First-principles data

Within DFT-HSE06, a neutral Si-on-Hf antisite in HfCoSi (Pnma) (24-atom cell, from the pure elements) (remark: doubtful: it includes the strain energy of another functional's geometry) is found to have a defect formation energy of 3.3 eV. Neutral B at an interstitial site in ScRhZn₄ (F-43m) (24 atoms per supercell, pure elements as reference) was studied in rev-vdW-DF2 (remark: doubtful: it includes the strain energy of another functional's geometry), where its defect formation energy equals 2.7 eV. A neutral Ba vacancy (site 4 of 4) in Ba₇Sb₄O (C2/m) (36 atoms per supercell, pure elements as reference) was studied in DFT-HSE06 (remark: doubtful: it includes the strain energy of another functional's geometry), where its defect formation energy equals 3.2 eV. A neutral Pd-on-Hf antisite in HfPdSi (Pnma) (24 atoms per supercell, pure elements as reference) was studied in PET-OMat-S (machine-learned potential), where its defect formation energy equals 1.5 eV. A neutral Nb vacancy in Ta₂NbWS₈ (P3m1) (48 atoms per supercell, pure elements as reference) was studied in DFT (LDA) (remark: doubtful: it includes the strain energy of another functional's geometry), where its defect formation energy equals 6.0 eV. Within DFT-r2SCAN, a neutral Ga vacancy in TiCoPtGa (R3m) (32-atom cell, from the pure elements) is found to have a defect formation energy of 3.2 eV. A neutral Se-on-Te antisite (site 2 of 2) in Ge₇S₃Se₂Te₂ (Cm) (42 atoms per supercell, pure elements as reference) was studied in DFT (LDA) (remark: doubtful: it includes the strain energy of another functional's geometry), where its defect formation energy equals -0.4 eV. A neutral Ti-on-Nb antisite in TiNb₄C₄ (I4/m) (36 atoms per supercell, pure elements as reference) was studied in BEEF-vdW (remark: doubtful: it includes the strain energy of another functional's geometry), where its defect formation energy equals -0.6 eV. Within PET-MAD-S 1.6 (machine-learned potential), a neutral Ba vacancy in BaCaAu₂Sb₂ (P-3m1) (24 atoms per supercell, pure elements as reference) is found to have a defect formation energy of 4.0 eV. Neutral N at an interstitial site in Ta₅WMo₆ (Immm) (24 atoms per supercell, pure elements as reference) was studied in DFT-HSE06 (remark: doubtful: it includes the strain energy of another functional's geometry), where its defect formation energy equals -1.0 eV. Within DFT (LDA), a neutral Rh vacancy in AgRhSnS₄ (Imma) (28 atoms per supercell, pure elements as reference) is found to have a defect formation energy of 4.4 eV. A neutral Pd vacancy in LaPdNiSb₂ (P4/nmm) (30 atoms per supercell, pure elements as reference) was studied in DFT-r2SCAN, where its defect formation energy equals 1.1 eV. A neutral O vacancy (site 1 of 4) in MgZrTa2O8 (P2) (24-atom cell, from the pure elements) was studied in r²SCAN+D3(BJ), where its defect formation energy equals 7.1 eV. A neutral Zn vacancy (next to 8 Ni and 4 Zn) in Ni₆AuZn₅ (P2/m) (24 atoms per supercell, pure elements as reference) was studied in SevenNet-l3i5 (machine-learned potential), where its defect formation energy equals 1.8 eV. Within r²SCAN+rVV10, a neutral Cd vacancy in CdPd₃O₄ (Pm-3n) (32 atoms per supercell, pure elements as reference) is found to have a defect formation energy of 1.9 eV. Within PET-OMat-S (machine-learned potential), a neutral Zn vacancy in ZrZnGa₂ (P4/mmm) (32 atoms per supercell, pure elements as reference) is found to have a defect formation energy of 0.8 eV. A neutral Li interstitial in Rb2ZnGe (Cmcm) (32-atom cell, from the pure elements) was studied in WC (remark: doubtful: it includes the strain energy of another functional's geometry), where its defect formation energy equals 0.8 eV. Within DFT-HSE06, a neutral Te-on-Se antisite (site 4 of 5) in Zn6Se5Te (Cm) (36-atom cell, from the pure elements) (remark: doubtful: it includes the strain energy of another functional's geometry) is found to have a defect formation energy of 0.6 eV. Neutral H at an interstitial site in Ca₄ZnSn₂ (R-3m) (28 atoms per supercell, pure elements as reference) was studied in PET-OMAD-S (machine-learned potential), where its defect formation energy equals 0.1 eV. A neutral H interstitial in Y3In3TiS8 (R-3m) (30-atom cell, from the pure elements) was studied in DFT-HSE06 (remark: doubtful: it includes the strain energy of another functional's geometry), where its defect formation energy equals 1.5 eV. Within DFT-r2SCAN, a neutral Mg vacancy (12-fold site) in MgPd₄As₂ (P1) (28 atoms per supercell, pure elements as reference) (remark: doubtful: it includes the strain energy of another functional's geometry) is found to have a defect formation energy of 1.7 eV. A neutral Ga vacancy in Fe5GaAl2 (I4/mmm) (32-atom cell, from the pure elements) was studied in DFT-HSE06 (remark: doubtful: it includes the strain energy of another functional's geometry), where its defect formation energy equals -0.1 eV. A neutral B vacancy (next to 6 Ir) in Pu₂Ir₃Rh₃B₄ (P6/mmm) (24 atoms per supercell, pure elements as reference) was studied in DFT-r2SCAN (remark: doubtful: it includes the strain energy of another functional's geometry), where its defect formation energy equals 0.3 eV. A neutral As-on-Al antisite (site 7 of 7) in Al₇P₄As₂Sb (R3m) (56 atoms per supercell, pure elements as reference) was studied in PET-OMat-S (machine-learned potential), where its defect formation energy equals 2.2 eV.